{"formula": "K2UO4", "sg": "Cmmm", "case": "Nb dopant on a U site (Nb_U), 12.5% Nb-doped", "xc": "PBEsol", "theoretical largest eigenvalue gap in the neighborhood of the Fermi level [eV]": 1.966, "theoretical energy gap between occupied and unoccupied states [eV]": 0.028}
{"formula": "Ba2AuO2I", "sg": "R-3m", "case": "(11-20) surface, 6.5 Å film", "xc": "HSE06", "mean nearest-neighbour distance [Å]": 2.396, "separation of the film's two opposite outermost atomic planes [Å]": 5.122, "minimum nearest-neighbour distance [Å]": 1.993}
{"formula": "Mg2RuIn(0001)", "sg": "P63/mmc", "case": "film 12.5 angstroms in thickness", "xc": "r2SCAN", "mean nearest-neighbour distance [Å]": 2.716, "separation of the film's two opposite outermost atomic planes [Å]": 11.13, "minimum nearest-neighbour distance [Å]": 2.668}
{"formula": "Ti2WAl", "sg": "P4/mmm", "case": "neutral W-on-Ti antisite (W_Ti), 32-atom simulation cell", "xc": "PBEsol+DMFT", "maximum dynamically screened moment of a d shell in the paramagnetic state [Bohr magnetons]": 0.100, "largest instantaneous d-shell magnetic moment [Bohr magnetons]": 1.616}
{"formula": "TaMoFe4", "case": "(10-10)-cut slab, thickness ~8 Å, Ru replacing the outermost Fe atoms", "xc": "r2SCAN", "remark": "doubtful", "work function [eV]": 4.40}
{"formula": "InAl5As3Sb3", "sg": "P3m1", "case": "Pb dopant on an In site (Pb_In), substitution level 1/4", "xc": "r2SCAN0", "remark": "doubtful", "net spin magnetization integrated over the cell [Bohr magnetons]": 0.000, "largest single-site spin moment (m_max) [Bohr magnetons]": 0.000}
{"formula": "Ir4P5N3", "sg": "P1", "xc": "r2SCAN", "remark": "doubtful: the gap is so narrow that the bands may be inverted", "hole effective mass (harmonic mean over directions) [mₑ]": 0.283}
{"formula": "Ba2CaMg3", "sg": "P4/mmm", "xc": "optB86b-vdW", "density of states within about 0.4 eV of the Fermi energy [states/eV per atom]": 0.947}